{"formula": "α-Al2O3", "sg": "R-3c", "case": "vacancy on the O sublattice paired with C on the Al site (VO–CAl), charge 0, spin 1/2, about C1 symmetry, nucleus: Al with 6 O at 1.81 to 2.03 Å, 2.4 Å from the atom with the most spin", "xc": "HSE06", "remark": "this charge is never the stable one", "quadrupole coupling eQVzz/h of ²⁷Al [MHz]": -3.54, "field-gradient asymmetry η": 0.80, "net spin on the atom (in its Voronoi cell) [electrons]": 0.004, "net s spin on the atom (in its PAW sphere) [electrons]": 0.002}